At the DFT (PBEsol) level, CoNiAl2 (Pmma) (-1% biaxial strain in the (010) plane) shows an average DOS within approximately ±0.2 eV of the Fermi level of 0.610 states/eV per atom, an E_strain of 1.585 meV per atom and an average in-plane stress (tensile positive) of -2.007 GPa.

At the PBEsol+DMFT level, SbNiF₆ (R3̄) (under an applied pressure of 6 GPa) shows a calculated band-gap energy of 0.00 eV.

According to rev-vdW-DF2, MoSn4S8Se2 (P3m1) has an average DOS within approximately ±0.4 eV of the Fermi level of 0.212 states/eV per atom.

At the rVV10 level, W₂TiO₆ (P6̄m2) (remark: without LO-TO splitting) shows a highest-frequency Γ mode without LO–TO splitting of 714 cm⁻¹.

According to r2SCAN meta-GGA, Ba2MnZnO2SeS (P3m1) (spins alternating (0001) planes) has a highest spin moment of any atom of 4.373 μB and a total energy relative to the ferromagnetically initialized calculation of 0.01 meV per Mn atom.

At the r2SCAN meta-GGA level, ZnNi₃S₄ (P4̄3m) shows a volume per atom of 16.6 Å³/atom.

At the r2SCAN meta-GGA level, VNbCN (C2/m) shows a volume per atom of 10.1 Å³/atom.

At the r2SCAN meta-GGA level, Mn₂FePtPd₂ (P4mm) ([110] axis strained uniaxially by +1.5%) (remark: not the ground state) shows a volume per atom of 14.7 Å³/atom.

At the MACE-MPA-0 (machine-learned potential) level, LiLuNiSi (F4̄3m) (at the lattice parameters of LiScNiSi) shows a polycrystalline longitudinal sound velocity of 5.894 km s⁻¹, a transverse sound velocity vt of the polycrystalline aggregate of 3.347 km s⁻¹ and a ΘD (elastic) of 466.6 K.

According to DFT (PBEsol), YGaBr₆ (Fm3̄m) has a bulk modulus B of 35 GPa.

At the SevenNet-l3i5 (machine-learned potential) level, BaSrCdP₂ (Cmc2₁) shows a bulk modulus B of 41 GPa.

According to PBEsol+DMFT, V4IrNi3 (R-3m) (at 6 GPa) has a largest paramagnetic-state d-shell local moment at long times of 0.683 μB, a maximum instantaneous local moment of a d shell of 2.032 μB and a quasiparticle mass enhancement 1/Z of 1.546.

According to DFT-LDA, In₂Cu₂BiSb (P4̄m2) (under an applied pressure of 1 GPa) (remark: doubtful: the k-mesh, or the interpolation on it, may be too coarse) has an average DOS within approximately ±0.2 eV of the Fermi level of 0.478 states/eV per atom.

According to HSE06 hybrid DFT, GaAl₅P₅As (P3m1) (biaxial ε∥ = -3.6%, (0001) plane) has a calculated minimum direct band gap of 2.770 eV, an E_strain of 35.37 meV per atom and an average in-plane stress (tensile positive) of -8.076 GPa.

According to PET-OMAD-S (machine-learned potential), ZrNb₂WC₄ (R3m) has a bulk modulus B of 277 GPa.

According to PBEsol+DMFT, LaMnGe (P4/nmm) has a largest paramagnetic-state d-shell local moment at long times of 2.528 μB and a maximum instantaneous local moment of a d shell of 2.996 μB.

At the r2SCAN meta-GGA level, Ca₂LaPt₂PdCd₃ (Amm2) shows a formation energy per atom of -0.81 eV atom⁻¹.

At the TPSS level, Pb₂SnZnTe₄ (P4/mmm) (under an applied pressure of 8 GPa) shows an average DOS within approximately ±0.2 eV of the Fermi level of 0.207 states/eV per atom.

At the BEEF-vdW level, Mn₂IrCo₂PdGa₂ (Pmmm) shows a magnetic moment per atom of 1.14 μB/atom.

According to rVV10, PbGeBr₄ (C2/m) has a formation energy per atom of -1.02 eV atom⁻¹.

At the GFN1-xTB (tight binding) level, ordered Si₀.₅Ge₀.₂₅Sn₀.₂₅ (Pmm2) (biaxial ε∥ = +3%, (001) plane) shows a lowest zone-centre optic mode frequency (negative when imaginary) of 64.33 cm⁻¹.

At the DFT (PBEsol) level, Ag₃ClI₂ (Imm2) shows a formation energy per atom of -0.36 eV atom⁻¹.

According to r2SCAN meta-GGA, InGaAsSb (P4/mmm) (at 1.5 GPa) has a volume per atom of 23.1 Å³/atom.

According to DFT (PBEsol), an atomically thin sheet of TaSSe (εxx = +3%, other strain components zero, x ∥ shortest lattice vector) has a lowest zone-centre optic mode frequency (negative when imaginary) of 156.6 cm⁻¹.

According to rVV10, C₂₀H₁₃Br₂Sb (P1̄) (remark: doubtful: it relaxed to a cell whose proportions differ from the given one's by over 8%) has a bulk modulus B of 12 GPa.

At the DFT (PBEsol) level, Ni₇GaAs₂ (I4/mmm) (biaxial ε∥ = +1%, (001) plane) shows a calculated band-gap energy of 0.00 eV.

At the DFT (PBEsol) level, LaCu2Ga2 (P4/nmm) shows a C33 of 117.2 GPa, a C44 of 36.57 GPa, a ν_VRH of 0.344, a polycrystalline longitudinal sound velocity of 4.324 km s⁻¹, a transverse sound velocity vt of the polycrystalline aggregate of 2.111 km s⁻¹ and a ΘD (elastic) of 270.3 K.

At the HISS level, FePtNi14 (Amm2) (-0.75% biaxial strain in the (100) plane) shows a magnetic moment per atom of 0.94 μB/atom.

At the r2SCAN meta-GGA level, GaB2NP2 (P3m1) shows an electron band mass of 0.24 mₑ.

At the PET-OMat-S (machine-learned potential) level, Fe5Co4Pt (P4/mmm) (+1.2% uniaxial strain along [001]) shows an E_strain of 0.561 meV per atom and a σ_uniaxial (tensile > 0) of 1.295 GPa.

According to r2SCAN meta-GGA, Cr₄CoNiB₄ (Pmmm) (biaxial ε∥ = +2%, (100) plane) has a unit-cell edge length a of 2.964 Å, a b-axis lattice constant of 4.437 Å, a lattice parameter c of 6.719 Å, a volumetric mass density of 6.932 g/cm³, an average distance from each atom to its closest neighbor of 1.968 Å and a shortest Co nearest-neighbour distance of 1.998 Å.

At the r2SCAN-L level, beta-beryllia (-3% strain along [100], no Poisson relaxation) shows a hole eff. mass (directional harmonic avg.) of 3.773 mₑ, an E_strain of 7.481 meV per atom and a σ_uniaxial (tensile > 0) of -10.37 GPa.